DFT results

N vacancy with added O near the interface of Al2O3 on GaN(0001), 1.5 Å into the GaN from its (0001) gallium-face interface with Al2O3 (interface 1) by HISS (remark: one site in one model; not checked against measurements) => E_b(O) at constant q = 0 (vs. free O atom, E_b > 0 means bound) 7.18 eV, E_b(O) at constant q = -1 (vs. free O atom, E_b > 0 means bound) 7.00 eV, O binding energy relative to the gas-phase atom (positive when bound, electron chemical potential at the GaN CBM) 7.00 eV
N vacancy with added O near the interface of SiO2 on the polar faces of GaN, 1.3 Å into the GaN from its (0001) gallium-face interface with SiO2 (interface 1) by HSE06 (remark: one site in one model; the defect moves or rebonds away from this site; includes a wider rearrangement of the stack; its rebonding leaves an atom further out short of a bond; not checked against measurements) => energy cost of removing the bound O as a free atom with the Fermi energy at the valence band edge E_v of GaN 3.38 eV, O binding energy E_b (free-atom reference, positive if bound, E_F at GaN midgap) 6.59 eV